Calculated properties

alpha-cristobalite SiO$_2$ (101) surface carrying 4.9 × 10¹⁴ single silanols/cm², band of the antisymmetric C-H stretch of CH3 bonded to Hf (2 modes per cell) at the reacting site after the step O-H* + HfCp2Me2 → O-Hf(C5H5)2Me* + CH4, slab model with a cell area of 1.6 nm²
functional: GGA-PBEsol
remark: not checked against measurements; the product may have lower forms
infrared intensity (per cell, field normal to the surface): 7.0 km/mol